r²SCAN predicts that LaRuPN [P4/nmm] has an ε2^inter(0.5 eV) of 1.0, an ε2^inter(0.75 eV) of 1.1, an ε2^inter(1 eV) of 1.3, an ε2^inter(1.25 eV) of 2.8, an ε2^inter(1.5 eV) of 4.3 and an ε2^inter(2 eV) of 6.8. r²SCAN predicts that La3Pd2Sn7 [Cmmm] has an ε2^inter(0.5 eV) of 61, an ε2^inter(0.75 eV) of 45, an ε2^inter(1 eV) of 44, an ε2^inter(1.25 eV) of 37, an ε2^inter(1.5 eV) of 29 and an ε2^inter(2 eV) of 20. r²SCAN gives ScCoIr2B2 [Cmmm] an ε2^inter(0.5 eV) of 50, an ε2^inter(0.75 eV) of 26, an ε2^inter(1 eV) of 21, an ε2^inter(1.25 eV) of 22, an ε2^inter(1.5 eV) of 30 and an ε2^inter(2 eV) of 20. r²SCAN gives SrMgPd [P4/nmm] an ε2^inter(3 eV) of 6.8 and an ε2^inter(5 eV) of 2.6. r²SCAN gives Ca2Rh3Ir2B4 [Fmmm] an ε2^inter(3 eV) of 11 and an ε2^inter(5 eV) of 7.8. r²SCAN predicts that YScPt2 [P4/mmm] has an ε2^inter(3 eV) of 3.8 and an ε2^inter(5 eV) of 15. r²SCAN gives LaPdSn2 [Cmcm] an ε2^inter(3 eV) of 14 and an ε2^inter(5 eV) of 8.7. r²SCAN predicts that FePtAl2 [Fm-3m] has an ε2^inter(0.5 eV) of 51, an ε2^inter(0.75 eV) of 45, an ε2^inter(1 eV) of 38, an ε2^inter(1.25 eV) of 33, an ε2^inter(1.5 eV) of 28 and an ε2^inter(2 eV) of 22. r2SCAN+rVV10 predicts that maslovite (BiPtTe) has an ε2^inter(0.5 eV) of 58, an ε2^inter(0.75 eV) of 32, an ε2^inter(1 eV) of 20, an ε2^inter(1.25 eV) of 22, an ε2^inter(1.5 eV) of 18 and an ε2^inter(2 eV) of 24. r²SCAN predicts that FeIrCuGa [F-43m] has an ε2^inter(3 eV) of 17 and an ε2^inter(5 eV) of 7.7. r²SCAN gives La2Ag3ZnAl4 [P-4m2] an ε2^inter(3 eV) of 8.9 and an ε2^inter(5 eV) of 7.7. r²SCAN gives NbFeRuZn [I-4m2] an ε2^inter(0.5 eV) of 76, an ε2^inter(0.75 eV) of 60, an ε2^inter(1 eV) of 51, an ε2^inter(1.25 eV) of 42, an ε2^inter(1.5 eV) of 30 and an ε2^inter(2 eV) of 25.